Q: What does r2SCAN on HSE06 geometries give for the complex formed by a Ga-on-Al substitution and an Y-on-Al substitution in w-AlN (charge +1, spin 1/2, about C1 symmetry, nucleus: N with 4 Al at 1.85 to 1.91 Å, 2.79 Å from the atom with the most spin)?
A: The ¹⁴N quadrupole coupling constant e²qQ/h is 0.22 MHz and the N↑ − N↓ in the atom's Voronoi cell is 0.071 electrons.

Q: What does r2SCAN on HSE06 geometries give for a Zn-on-B substitution in zinc-blende BN (charge +1, spin 1, about C3v symmetry, nucleus: N with 3 B at 1.52 to 1.54 Å and 1 Zn at 1.83 Å, with the most spin, mean of 3 alike)?
A: The ¹⁴N quadrupole coupling constant e²qQ/h is 0.36 MHz and the N↑ − N↓ in the atom's Voronoi cell is 0.232 electrons.

Q: What does r2SCAN on HSE06 geometries give for Mn on Ga's site next to interstitial N in wurtzite GaN (P63mc) (charge 0, spin 5/2, about C1 symmetry, nucleus: N with 1 N at 1.30 Å, 2 Ga at 1.96 to 1.98 Å and 1 Mn at 2.01 Å, part of the defect, 2.01 Å from the atom with the most spin) (remark: a state with opposed spins is lower; not HSE06's ground state)?
A: The ¹⁴N quadrupole coupling constant e²qQ/h is -1.96 MHz and the N↑ − N↓ in the atom's Voronoi cell is 0.152 electrons.

Q: What does r2SCAN on HSE06 geometries give for Ge on C's site next to N on C's site in C (Fd-3m) (charge 0, spin 1/2, about Cs symmetry, nucleus: N with 2 C at 1.43 Å and 1 Ge at 1.73 Å, part of the defect, 2.02 Å from the atom with the most spin)?
A: The ¹⁴N quadrupole coupling constant e²qQ/h is -4.18 MHz and the N↑ − N↓ in the atom's Voronoi cell is 0.177 electrons.

Q: What does r2SCAN on HSE06 geometries give for an Os-on-Si substitution in β-Si3N4 (charge -1, spin 1/2, about Cs symmetry, nucleus: N with 2 Si at 1.67 Å and 1 Os at 1.89 Å, 1.89 Å from the atom with the most spin)?
A: The ¹⁴N quadrupole coupling constant e²qQ/h is 0.54 MHz and the N↑ − N↓ in the atom's Voronoi cell is 0.049 electrons.

Q: What does r2SCAN on HSE06 geometries give for the complex formed by a N-on-O substitution and a Cu interstitial defect in alpha-Al2O3 (charge +2, spin 1, about C1 symmetry, nucleus: N with 4 Al at 1.90 to 2.03 Å and 1 Cu at 1.94 Å, part of the defect, 1.94 Å from the atom with the most spin)?
A: The ¹⁴N quadrupole coupling constant e²qQ/h is 3.68 MHz and the N↑ − N↓ in the atom's Voronoi cell is 0.387 electrons.